Calculated properties

| crystal | symmetry | case | theory | result |
|---|---|---|---|---|
| BaPd2Sb2 (116) surface | I4/mmm, No. 139 | - | r²SCAN | surface energy per unit area 0.61 J m⁻² |
| Zr3GeO8 | I-42m | - | HSE06 | calculated smallest direct gap 5.97 eV; crystal density 6.03 g/cc; E_compound − E_competing phases 6 meV atom⁻¹ |
| Hg2Mo2TeO9 | P2_1/c, No. 14 | - | r2SCAN+rVV10 | magnetic moment per atom 0.00 μ_B/atom |
| Hg2Cd2ZnTe5 | I-4m2, No. 119 | interstitial neon | r2SCAN+rVV10 | E_bind (single Ne interstitial) -0.43 eV; change in cell volume induced by one extra neon atom 8.0 Å^3; Ne-induced change in net cell magnetic moment (one atom added) 0.00 Bohr magnetons |
| La3AuCl3 | I4_132, No. 214 | - | r2SCAN+rVV10 | magnetic moment per atom 0.00 μ_B/atom |
| Sr4Bi3 (100) surface | I-43d, No. 220 | - | PBEsol | work function φ 2.92 eV |
| YBi2O4I | P4/mmm, No. 123 | - | r2SCAN+rVV10 | magnetic moment per atom 0.00 μ_B/atom |
| La3TiBi5 | P6_3/mcm, No. 193 | - | r2SCAN+rVV10 | bulk modulus B_0 60 GPa |
| CoNiSi4 | P4/mmm, No. 123 | interstitial hydrogen | r²SCAN | E_bind (single H interstitial) -1.17 eV; change in cell volume induced by one extra hydrogen atom 2.3 Å^3; H-induced change in net cell magnetic moment (one atom added) 0.00 Bohr magnetons |
| Ta3Co (211) surface | Pm-3n, No. 223 | - | r²SCAN | surface energy per unit area 2.82 J m⁻² |
| ordered Sr0.5Ca0.5O2 | P4/mmm, No. 123 | - | r²SCAN | optical dielectric constant calculated with r2SCAN 3.16 |
| Li2GeO3 | Cmc21 | - | G0W0 from r2SCAN | calculated difference between the direct and fundamental G0W0 band gaps without excitonic effects 0.03 eV |